Simulation summary

| Formula | Symmetry | System | Method | Remark | Result | experimental value |
|---|---|---|---|---|---|---|
| Cd5HgS5Se | Pm | - | PET-OMAD-S (machine-learned potential) | - | enthalpy of formation -0.55 eV atom⁻¹ | - |
| ZrNH | F-43m | (110) surface plane, 7.0 Å slab | HISS | - | ionization potential 5.17 eV | - |
| Cu2ZnAlSe4 | I-42m | - | HISS | - | DOS within ~0.4 eV of EF 0.393 states/eV per atom | - |
| Y2C3N6 | C2/m | Ge substituting for N (site 3 of 3), 1 in 18 | GGA-PBEsol | - | total spin moment ms of the cell 1 μ_B; largest atomic spin magnetic moment 0.083 μ_B | - |
| Sc7NiBr12 | R-3 | neutral Ni-on-Sc antisite (next to 6 Br), 40-atom supercell | HSE | doubtful | calculated maximum bandgap in the neighbourhood of the Fermi energy 0.948 eV; calculated HOMO-LUMO energy gap ΔEHL 0.617 eV | - |
| Ti4CuNiAl6 | P-3m1 | - | SevenNet-0 (machine-learned potential) | - | B0 132 GPa | - |
| MnAu2Ga | Fm-3m | - | PET-OMat-S (machine-learned potential) | - | B0 106 GPa | - |
| CaNi2Al2 | Fmmm | - | PBEsol+DMFT | - | calculated bandgap energy 0.00 eV | - |
| YSc2In3N6 | Pmmm | P substituting for N (next to 2 In and 4 Sc), 1 in 12 | TM | doubtful: it includes the strain energy of another functional's geometry | substitution energy 2.09 eV | - |
| Ga5N2As2Sb | R3m | (11-20) surface plane, 5.6 Å slab | r2SCAN+D3(BJ) | - | surface energy γ 0.50 J m-2 | - |
| ordered Mg0.25Hg0.75S0.25Te0.75 | Pm | - | HSE | - | enthalpy of formation -0.45 eV atom⁻¹ | - |
| Ba3LaS4 | P2/c | (010) surface, 8.7 Å film | HSE | - | DOS within ~0.2 eV of EF 0.443 states/eV per atom | - |
| Au4ZnGe | Fddd | (010) surface plane, 11.3 Å slab | GGA-PBEsol | - | average nearest-neighbor distance 2.670 Å; slab thickness d between the centres of the outermost atoms 9.181 Å; smallest interatomic separation 2.644 Å | - |
| zinc(II) oxide | F-43m | H-on-O substitution, 1 out of 16 | DFT-LDA | - | calculated maximum bandgap in the neighbourhood of the Fermi energy 1.294 eV; calculated HOMO-LUMO energy gap ΔEHL 0.000 eV | undoped ZnO (zinc blende, F-43m): band gap 3.27 eV |
| Hf4GePN2 | P-6m2 | neutral missing P atom, 32-atom cell, chemical potentials of the pure elements | MACE-MPA-0 (machine-learned potential) | - | energy of formation 2.73 eV | - |
| CaYPt4Sn2 | P-6m2 | - | GGA-PBEsol | - | DOS within ~0.2 eV of EF 0.524 states/eV per atom; GH 46.13 GPa; aggregate Young's modulus Y (VRH) 122.7 GPa; elastic stiffness c11 205.3 GPa; elastic stiffness c12 124.9 GPa; elastic stiffness c13 72.72 GPa | - |
| Nb2Mo | I4/mmm | (001) surface plane, 19.4 Å slab | r²SCAN | - | DOS within ~0.2 eV of EF 0.935 states/eV per atom | - |
| K3F2Br | Immm | (100) surface plane, 4.3 Å slab | HSE | - | average nearest-neighbor distance 2.620 Å; slab thickness d between the centres of the outermost atoms 2.264 Å; smallest interatomic separation 2.528 Å | - |
| La2AsSb | R-3m | P substituting for As, 1 in 7 | GGA-PBEsol | doubtful: the average over energy may be far from the value at the Fermi level itself, and can even change the other way | DOS within ~0.4 eV of EF 0.217 states/eV per atom | - |
| rhombohedral Bi | R-3m | Ag substituting for Bi, 1 in 32 | SevenNet-l3i5 (machine-learned potential) | - | substitution energy 0.55 eV | - |
| MoIr5Al4 | P4/mmm | (101) surface, 11.4 Å film | r²SCAN | - | DOS within ~0.2 eV of EF 0.358 states/eV per atom | - |
| Sc2Se2Te | Immm | (100) surface plane, 3.9 Å slab | HSEsol | - | ionization potential 5.93 eV | - |
| Nb3Rh | Pm-3n | - | r²SCAN | - | polycrystalline Poisson's ratio ν (Hill average) 0.308; longitudinal acoustic velocity (polycrystalline average) 6.053 km s⁻¹; vt (polycrystal) 3.187 km s⁻¹; ΘD (elastic) 412.3 K | - |
| CoPd12In3 | P4/mmm | neutral missing Pd atom (site 5 of 5), 32-atom supercell | GGA-PBEsol | - | mean outward NN displacement Δr around the defect -0.031 Å; maximum atomic displacement in the host lattice 0.070 Å | - |